DFT results

zinc-blende BN, interstitial Hf diffusion, doubly positive by r2SCAN meta-GGA (remark: this method missed its lab check) → 3D migration barrier 3.82 eV
6H-BaTiO3, Vac_O center, Wyck. 6h, x/a = 0.52, y/b = 0.04, z/c = 0.25, allowed chemical potentials that minimize the defect's E_f by r2SCAN with HSE06 band edges (remark: further charges may be stable; The perfect crystal gains by a distortion that a defect or a carrier set off in another calculation, so it is probably unstable at 0 K, and these numbers are for the undistorted form; Its formation energy is below zero at every Fermi level, so either the crystal takes up this defect in bulk, or a competing phase that would limit it isn't listed) → ΔE_f(q = +2) with the Fermi energy at the VBM -6.84 eV